DFT results

Crystal; Space group; System; Theory; Remark; Result; measured
BeSbSe3; R-3, No. 148; -; PBE+D3(BJ); -; "density ρ 5.521 g/cc; mean distance to the closest neighbouring atom 2.455 angstrom; unit cell dimension a 6.411 angstrom; cell length c 18.64 angstrom; avg. NN distance at the Be site (6 neighbors) 2.460 angstrom"; -
simple cubic Sn; -; -; GGA-PBEsol; doubtful; "density ρ 7.059 g/cc; mean distance to the closest neighbouring atom 3.034 angstrom; avg. NN distance at the Sn site (6 neighbors) 3.034 angstrom"; Sn (body-centred tetragonal, I41/amd): density 7.28 g/cm³
ordered Cd0.5Hg0.5Te; P3m1, No. 156; -; GGA-PBE; -; "density ρ 6.490 g/cc; mean distance to the closest neighbouring atom 2.865 angstrom; unit cell dimension a 4.679 angstrom; cell length c 7.670 angstrom; avg. NN distance at the Hg site (4 neighbors) 2.875 angstrom"; -
AlGaO3; R-3, No. 148; -; GGA-PBE; -; "density ρ 5.104 g/cc; mean distance to the closest neighbouring atom 1.899 angstrom; unit cell dimension a 4.932 angstrom; cell length c 13.41 angstrom; avg. NN distance at the Al site (6 neighbors) 1.933 angstrom"; -
FePdB; Cm, No. 8; -; GGA-PBE; -; "density ρ 8.926 g/cc; mean distance to the closest neighbouring atom 2.139 angstrom; unit cell dimension a 7.574 angstrom; b-axis length 4.568 angstrom; cell length c 7.445 angstrom; angle β between the conventional lattice vectors a and c 90.59 deg"; -
CsAlO2; Fd-3m, No. 227; +1% equibiaxial strain in (001); GGA-PBEsol; -; "density ρ 4.727 g/cc; mean distance to the closest neighbouring atom 2.156 angstrom; shortest Al–neighbor distance in the first coordination shell 1.762 angstrom; d_max from Al to its first coordination shell 1.762 angstrom; perpendicular strain ε_⊥ along the (001) normal -1.281 %"; -
Ga3PAs2; P3m1, No. 156; -; GGA-PBE; -; "density ρ 4.749 g/cc; mean distance to the closest neighbouring atom 2.433 angstrom; unit cell dimension a 4.008 angstrom; cell length c 9.803 angstrom; avg. NN distance at the Ga site (4 neighbors) 2.453 angstrom"; -
LaYSc2O6; P4/mmm, No. 123; -; GGA-PBE; -; "density ρ 5.206 g/cc; mean distance to the closest neighbouring atom 2.186 angstrom; unit cell dimension a 5.716 angstrom; cell length c 4.039 angstrom; avg. NN distance at the Sc site (6 neighbors) 2.020 angstrom"; -